First-principles data

Crystal  Case  Functional  Remark  Total energy difference with respect to the wurtzite phase [meV per formula unit]
rock salt-type AlN:Er (41.7% of cations)  unstressed, disorder represented by a single Al28Er20N48 quasirandom cell  LDA  the same calculation in r2SCAN+rVV10 missed its lab check  156.9
cubic zinc-blende Ga0.75Sc0.25N with 2.08% of the cations substituted by Y  unstressed, disorder represented by a single Ga35Sc12YN48 quasirandom cell  PBEsol  not checked against measurements  53.0
zinc blende GaN co-doped with 4.17% Zn and 2.08% Ta on the cation sites  unstressed, disorder represented by a single Ga45Zn2TaN48 quasirandom cell  r2SCAN  not checked against measurements  23.2
Mg-Zr co-doped h-BN-like AlN (4.17% Mg, 4.17% Zr of cation sites), constrained to be planar  unstressed, disorder represented by a single Al44Mg2Zr2N48 quasirandom cell  HSE06 on r2SCAN+rVV10 geometries  not checked against measurements  180.0
rock salt AlN with Er on 33.3% of the cation sites  stress-free, one quasi-random Al32Er16N48 cell  r2SCAN+rVV10  this method missed its lab check  290.7
(Mg, Si)-codoped AlN in the rocksalt structure (25% and 25% of cation sites, respectively)  unstressed, disorder represented by a single Al24Mg12Si12N48 quasirandom cell  r2SCAN  the same calculation in r2SCAN+rVV10 missed its lab check  378.4
co-substituted layered hexagonal AlN (no buckling allowed) with Be at a cation fraction of 2.08% and O at an anion fraction of 2.08%  unstressed, disorder represented by a single Al47BeN47O quasirandom cell  PBEsol  not checked against measurements  186.9
cation-deficient rocksalt GaN with 18.8% Ge and 6.25% compensating vacancies on the cation sublattice  unstressed, disorder represented by a single Ga36Ge9N48 quasirandom cell  LDA  the same calculation in r2SCAN+rVV10 missed its lab check  645.4
(Zn, Hf)-codoped GaN in the rocksalt structure (16.7% and 16.7% of cation sites, respectively)  unstressed, disorder represented by a single Ga32Zn8Hf8N48 quasirandom cell  PBEsol  the same calculation in r2SCAN+rVV10 missed its lab check  499.6
layered hexagonal (held flat) AlN with La on 16.7% of the cation sites, with the dopants filling adjacent basal planes in turn  stress-free, Al40La8N48 cell  PBEsol  not checked against measurements  332.3
layered hexagonal phase of Al0.75Sc0.25N with a gallium cation fraction of 16.7%, constrained to stay flat  unstressed, disorder represented by a single Al28Sc12Ga8N48 quasirandom cell  LDA  not checked against measurements  125.4
zincblende Al0.75Sc0.25N with 4.17% of the cations replaced by Be and 4.17% of the anions by O  unstressed, disorder represented by a single Al34Sc12Be2N46O2 quasirandom cell  r2SCAN  not checked against measurements  100.5
zinc blende AlN co-doped with 4.17% Zn and 4.17% Hf on the cation sites  unstressed, disorder represented by a single Al44Zn2Hf2N48 quasirandom cell  r2SCAN+rVV10  not checked against measurements  59.7
Al0.75Sc0.25N:O in the held-flat layered hexagonal structure, O on 12.5% of anion sites, compensating cation vacancies on 4.17% of cation sites  unstressed, disorder represented by a single Al34Sc12N42O6 quasirandom cell  r2SCAN+rVV10  not checked against measurements  113.0
layered hexagonal (held flat) GaN with Yb on 8.33% of the cation sites  stress-free, one quasi-random Ga44Yb4N48 cell  PBEsol  not checked against measurements  393.1
(Ca, Ge)-codoped AlN in the rocksalt structure (12.5% and 12.5% of cation sites, respectively)  unstressed, disorder represented by a single Al36Ca6Ge6N48 quasirandom cell  r2SCAN+rVV10  this method missed its lab check  403.0
cubic zinc-blende AlN with 16.7% of the cations substituted by Y  unstressed, disorder represented by a single Al40Y8N48 quasirandom cell  r2SCAN+rVV10  not checked against measurements  81.9
layered hexagonal phase of AlN with a boron cation fraction of 20.8%, constrained to stay flat  unstressed, disorder represented by a single Al38B10N48 quasirandom cell  r2SCAN  not checked against measurements  319.8
(Mg, Hf)-codoped Al0.67Sc0.33N in the rocksalt structure (8.33% and 8.33% of cation sites, respectively)  unstressed, disorder represented by a single Al24Sc16Hf4Mg4N48 quasirandom cell  r2SCAN  the same calculation in r2SCAN+rVV10 missed its lab check  47.6
rock salt-type AlN:Cr (4.17% of cations)  unstressed, disorder represented by a single Al46Cr2N48 quasirandom cell  r2SCAN  the same calculation in r2SCAN+rVV10 missed its lab check  261.3
cubic (B1) AlN with 12.5% Zn on the cation sublattice and 4.17% compensating vacancies on the N sublattice  unstressed, disorder represented by a single Al42Zn6N46 quasirandom cell  HSE06 on r2SCAN+rVV10 geometries  the same calculation in r2SCAN+rVV10 missed its lab check  333.0
rock salt-type Al0.83Sc0.17N:Ga (16.7% of cations)  unstressed, disorder represented by a single Al32Sc8Ga8N48 quasirandom cell  PBEsol  the same calculation in r2SCAN+rVV10 missed its lab check  223.9
layered hexagonal phase of Ga0.75Sc0.25N with an indium cation fraction of 4.17%, constrained to stay flat  unstressed, disorder represented by a single Ga34Sc12In2N48 quasirandom cell  PBEsol  not checked against measurements  246.8
layered hexagonal phase of ZnO with a magnesium cation fraction of 50%, constrained to stay flat  unstressed, disorder represented by a single Zn24Mg24O48 quasirandom cell  HSE06 on r2SCAN+rVV10 geometries  not checked against measurements  31.3